Computed values

Crystal & Symmetry & Case & Functional & Remark & Orbital MR (B ⊥ I, Bλ = 100 T nm, three-axis average) [%] & Orbital MR (B ⊥ I, Bλ = 1000 T nm, three-axis average) [%] & Three-axis-averaged longitudinal orbital magnetoresistance at Bλ = 100 T·nm [%] & Three-axis-averaged longitudinal orbital magnetoresistance at Bλ = 1000 T·nm [%] \\
\hline
LuCu₅ & F4̄3m, cubic & DFT-r2SCAN optimised crystal structure & r2SCAN + Boltzmann transport with a constant mean free path & not checked against measurements & 3.9 & 71 & 2.0 & 31 \\
YPb3 & Pm-3m & r2SCAN structure & r2SCAN + spin-orbit coupling + Boltzmann transport with a constant mean free path & not checked against measurements & 1.5 & 31 & 1.3 & 23 \\